DFT results

Crystal  Symmetry  System  Method  Energy above the competing phase assemblage at the GGA-PBEsol level [meV atom⁻¹]
rhombohedral Ca1 N2 Nb2  R-3m, No. 166  compare: mixture  PBEsol against the same mixture  57
trigonal O8 Sm2 Sr5  P-3m1, No. 164  compare: mixture  PBEsol against the same mixture  79
CaS·2H2O  P4mm  compare: mixture  PBEsol against the same mixture  69
tetragonal Ca1 K1 O8  I-4c2, No. 120  compare: mixture  PBEsol against the same mixture  68
orthorhombic F2 O3 Ti2  Cmmm, No. 65  compare: mixture  PBEsol against the same mixture  16
Pb2HgF6  P-62c  compare: mixture  PBEsol against the same mixture  16
scheelite-type NaIO4  -  compare: mixture  PBEsol against the same mixture  114
rhombohedral Ba2 O8 Sr1 V2  R-3m, No. 166  compare: mixture  PBEsol against the same mixture  15
trigonal Ba2 C6 Fe1 N6  P-3, No. 147  compare: mixture  PBEsol against the same mixture  139
cubic Al3 Fe4 W1  Im-3m, No. 229  compare: mixture  PBEsol against the same mixture  -117
monoclinic Al1 B1 N2  P21/c, No. 14  compare: mixture  PBEsol against the same mixture  155
NdSmO3  Cmc21  compare: mixture  PBEsol against the same mixture  26
trigonal Be5 N4 Zn1  P3m1, No. 156  compare: mixture  PBEsol against the same mixture  54
rhombohedral C1 Li1 N1 O1  R3m, No. 160  compare: mixture  PBEsol against the same mixture  126
trigonal C2 Pd1 Rb2  P-3m1, No. 164  compare: mixture  PBEsol against the same mixture  106
monoclinic Al1 Ba1 Bi1 S4  P21/c, No. 14  compare: mixture  PBEsol against the same mixture  43
monoclinic B8 Hg6 O15  P2/c, No. 13  compare: mixture  PBEsol against the same mixture  48
GdTa4C5  R-3m  compare: mixture  PBEsol against the same mixture  -3
dehydroxylated pyrophyllite (Al2Si4O11)  P-1, No. 2  compare: mixture  PBEsol against the same mixture  36
monoclinic Ba1 Ca1 Cl4  C2/c, No. 15  compare: mixture  PBEsol against the same mixture  10
orthorhombic O1 V1  Pmmn, No. 59  compare: mixture  PBEsol against the same mixture  158
palmierite-type Ba3Nb2O8  -  compare: mixture  PBEsol against the same mixture  41
tetragonal Co2 Ni7 Ta1  P4/nmm, No. 129  compare: mixture  PBEsol against the same mixture relaxed again  31
Th7Ni3As14  Imm2  compare: mixture  PBEsol against the same mixture  20